Computed values

## cadmium(II) sulfide (F-43m, No. 216), under uniaxial tension along [110], all other stress components relaxed
r2SCAN results
remark: this method missed its lab check
ideal tensile strength σ_ideal at the first Cauchy stress maximum: 5.48 GPa
ideal strength to Young's modulus ratio: 0.112

## Cu (Fm-3m), ordered alloy with Se on 1 of 16 Cu sites, neutral Cu15Se cell of symmetry Im-3m, in tension along [110], other stresses relaxed
PBEsol results
remark: not checked against measurements; earlier instabilities weren't tested
ideal tensile strength σ_ideal at the first Cauchy stress maximum: 4.54 GPa
critical engineering strain εc at peak tensile stress: 7.5 %
solute-induced relative change in the host's ideal strength in tension: -19.9 %

## hafnium disulphide (P-3m1, No. 164), 1T, tension along [0001], other stresses relaxed
optB88-vdW results
remark: the same calculation in r2SCAN+rVV10 missed its lab check
ideal tensile strength σ_ideal at the first Cauchy stress maximum: 1.66 GPa

## zirconium mononitride (Fm-3m, No. 225), under uniaxial tension along [210], all other stress components relaxed
RPBE results
remark: the same calculation in r2SCAN missed its lab check
ideal tensile strength σ_ideal at the first Cauchy stress maximum: 27.6 GPa

## substitutional Ga at the Σ9 (221)[1-10] symmetric tilt grain boundary of fcc Al, GB coverage: 1 Ga/(0.48 nm²), loading: tension along the GB normal, T: 0 K, lateral lattice: fixed, bicrystal: 80 sites, min. width: 5.6 Å, GB spacing: 14 Å
r2SCAN results
remark: not checked against measurements; a rearranged structure's, as it gave way in part first, so it may depend much on the loading steps; usually a few % past an instability
ideal tensile strength (maximum normal stress): 9.1 GPa

## tungsten (Im-3m, No. 229), ordered alloy with Mn substituting for 1 of 16 W atoms, charge-neutral W15Mn cell with Pm-3m symmetry, uniaxial tensile loading along [100], all other stress components relaxed to zero
r2SCAN results
remark: not checked against measurements; earlier instabilities weren't tested
ideal tensile strength σ_ideal at the first Cauchy stress maximum: 29.4 GPa
critical engineering strain εc at peak tensile stress: 15 %
solute-induced relative change in the host's ideal strength in tension: -9.0 %

## ruthenium metal (P63/mmc, No. 194), ordered alloy with Cr substituting for 1 of 16 Ru atoms, P-6m2 Ru15Cr cell, zero net charge, [0001] tensile loading, transverse and shear stresses relaxed
r2SCAN results
remark: not checked against measurements; earlier instabilities weren't tested; the pure host has one before its peak
ideal tensile strength σ_ideal at the first Cauchy stress maximum: 37.0 GPa
critical engineering strain εc at peak tensile stress: 12.5 %
solute-induced relative change in the host's ideal strength in tension: -18.6 %

## aluminum nitride (P63mc, No. 186), ordered alloy with B substituting for 1 of 4 Al atoms, wurtzite structure, neutral Al3BN4 cell of symmetry Cm, B fills whole (0001) planes, in tension along [0001], other stresses relaxed
HSE06 on r2SCAN geometries results
remark: not checked against measurements; the cell distorts with no load, and only one orientation of that was followed; B has broken a bond, so the cell is no longer wurtzite; earlier instabilities weren't tested
tensile σ_ideal (estimated at r2SCAN ε_peak): 55.3 GPa